DFT (r2SCAN) predicts that Ba2RhC2 [P-3m1, #164] has a permittivity at 633 nm (ε1) of 7.8 and a permittivity at 633 nm (ε2) of 6.7.

DFT (r2SCAN) predicts that Mg8PdSn2 [Immm] has a colour CIELAB (L*) of 88, a colour CIELAB (a*) of -1, a colour CIELAB (b*) of -1 and a colour CIELAB (C*) of 2.